Calculated properties

compound; space group; theory; net magnetic moment μ [μB per atom]
WCo3; P-6m2; DFT-HSE06; 1.4